{"compound": "In2HfO5", "space_group": "Cmcm", "system": "(001) surface, 10.7 Å film", "method": "DFT-r2SCAN", "CBM depth below vacuum [eV]": 3.74}
{"compound": "monoclinic InClBr2", "space_group": "C2, no. 5", "system": "two-dimensional crystal, 1 layer", "method": "rVV10", "CBM depth below vacuum [eV]": 4.68}
{"compound": "triclinic Na3LiWO5", "space_group": "P-1, no. 2", "system": "(110) surface, 8.7 Å film", "method": "DFT-HSE06", "CBM depth below vacuum [eV]": 0.93}
{"compound": "KLi2Sb", "system": "(010)-oriented film, about 14 Å thick (on the ordered crystal's own axes), with In for the outermost Li", "method": "DFT-r2SCAN", "CBM depth below vacuum [eV]": 3.36}
{"compound": "Hg2SeTe", "space_group": "Pmn21", "system": "(110) surface, 12.0 Å film", "method": "HSE12s", "CBM depth below vacuum [eV]": 4.11}
{"compound": "tetragonal CaFeCoC2", "space_group": "I-4m2, no. 119", "system": "(100) surface, 6.8 Å film", "method": "DFT-HSE06", "CBM depth below vacuum [eV]": 4.06}
{"compound": "hexagonal BaCdOS", "space_group": "P63mc, no. 186", "system": "(11-20) surface, 10.4 Å film", "method": "PBEsol+D3", "CBM depth below vacuum [eV]": 2.13}
{"compound": "orthorhombic MgH2OCl2", "space_group": "Pnma, no. 62", "system": "(100) surface, 13.2 Å film", "method": "DFT-PBEsol", "CBM depth below vacuum [eV]": 2.32}
{"compound": "CaCuAs", "space_group": "I41md", "system": "(110) surface, 5.8 Å film", "method": "DFT (LDA)", "CBM depth below vacuum [eV]": 3.39}
{"compound": "Ca2MgSbBi", "space_group": "Cmc21", "system": "(010) surface, 8.7 Å film", "method": "optB88-vdW", "CBM depth below vacuum [eV]": 2.58}
{"compound": "ordered Cs0.8K0.2H", "system": "(11-20)-oriented film, about 9 Å thick (on the ordered crystal's own axes), with Tl for the outermost Cs", "method": "BEEF-vdW", "CBM depth below vacuum [eV]": 2.36}
{"compound": "ordered Hf0.8Ti0.2S0.2Se1.8", "system": "two-dimensional crystal", "method": "DFT-PBEsol", "CBM depth below vacuum [eV]": 5.19}
{"compound": "cubic Cs2KCrBr6", "space_group": "Fm-3m, no. 225", "system": "(110) surface, 15.7 Å film", "method": "DFT-HSE06", "CBM depth below vacuum [eV]": 3.85}
{"compound": "orthorhombic Sc2S2Te", "space_group": "Immm, no. 71", "system": "(010) surface, 7.6 Å film", "method": "DFT (LDA)", "CBM depth below vacuum [eV]": 4.56}
{"compound": "monoclinic TiMnO4", "space_group": "P2/c, no. 13", "system": "(001) surface, 7.3 Å film", "method": "DFT-HSE06", "remark": "not the ground state", "CBM depth below vacuum [eV]": 5.72}
{"compound": "rhombohedral NaHgF3", "space_group": "R3c, no. 161", "system": "(11-20) surface, 8.8 Å film", "method": "DFT-r2SCAN", "CBM depth below vacuum [eV]": 4.87}
{"compound": "monoclinic Pt3SeS5", "space_group": "Cm, no. 8", "system": "two-dimensional crystal, 1 layer", "method": "HSE06+D3", "remark": "doubtful", "CBM depth below vacuum [eV]": 4.11}
{"compound": "rhombohedral HgPbO3", "space_group": "R-3, no. 148", "system": "(11-20) surface, 5.8 Å film", "method": "MS1", "CBM depth below vacuum [eV]": 5.96}
{"compound": "monoclinic Be2ZnTe3", "space_group": "Cc, no. 9", "system": "(010) surface, 12.2 Å film", "method": "DFT (LDA)", "CBM depth below vacuum [eV]": 3.33}
{"compound": "cubic Fr2Se", "space_group": "Fm-3m, no. 225", "system": "(110) surface, 11.9 Å film", "method": "DFT-PBEsol", "CBM depth below vacuum [eV]": 1.85}
{"compound": "trigonal thallium nitrite (TlNO2)", "space_group": "P3121, no. 152", "system": "(10-10) surface, 6.4 Å film", "method": "DFT-HSE06", "CBM depth below vacuum [eV]": 2.66}
{"compound": "trigonal Rb2AgRhCl6", "space_group": "P-3m1, no. 164", "system": "(10-10) surface, 12.0 Å film", "method": "r2SCAN+D3(BJ)-ATM", "CBM depth below vacuum [eV]": 3.57}
{"compound": "cubic strontium polonide (SrPo)", "space_group": "Fm-3m, no. 225", "system": "(001) surface, 13.5 Å film", "method": "v2-sregTM", "CBM depth below vacuum [eV]": 2.68}
{"compound": "monoclinic Rb2VSe5", "space_group": "C2, no. 5", "system": "(001) surface, 4.9 Å film", "method": "DFT-r2SCAN", "remark": "not the ground state", "CBM depth below vacuum [eV]": 2.80}
{"compound": "RuInO4", "system": "(001) film, about 8 Å thick (on the ordered crystal's own axes)", "method": "DFT-r2SCAN", "remark": "not the ground state; doubtful", "CBM depth below vacuum [eV]": 5.46}
{"compound": "triclinic RbSbS2", "space_group": "P-1, no. 2", "system": "(001) surface, 11.5 Å film", "method": "DFT-PBEsol", "CBM depth below vacuum [eV]": 2.96}
{"compound": "BaV2F6", "space_group": "P-31m", "system": "(11-20) surface, 11.0 Å film", "method": "DFT-r2SCAN", "remark": "not the ground state", "CBM depth below vacuum [eV]": 2.07}
{"compound": "Ag3MnF7", "system": "(010)-oriented film, about 11 Å thick (on the ordered crystal's own axes)", "method": "vdW-DF2", "CBM depth below vacuum [eV]": 5.53}
{"compound": "InGa5TeSe5", "system": "neutral indium antisite on the gallium site (site 1 of 5) in a sheet, 36-atom cell", "method": "DFT-PBEsol", "remark": "doubtful", "CBM depth below vacuum [eV]": 3.96}
{"compound": "monoclinic ordered HfS1.2Se0.8", "space_group": "C2/m, no. 12", "system": "two-dimensional crystal, 2 layers", "method": "optB88-vdW", "CBM depth below vacuum [eV]": 5.25}
{"compound": "rhombohedral AuCuF6", "space_group": "R-3, no. 148", "system": "(11-20) surface, 10.6 Å film", "method": "DFT-HSE06", "remark": "doubtful", "CBM depth below vacuum [eV]": 8.55}
{"compound": "Li2CdGeS4", "space_group": "Pmn21", "system": "(010) surface, 13.6 Å film", "method": "DFT-HSE06", "CBM depth below vacuum [eV]": 3.14}